Simulation summary

formula & space group & functional & calculated band gap Eg [eV] \\
\hline
SnZn2GeS6 & R3, #146 & HSE06+D3(BJ) & 2.0 \\
BiAu4Hf4Sb3 & Fmm2, #42 & HSE06+D3(BJ) & 0.0 \\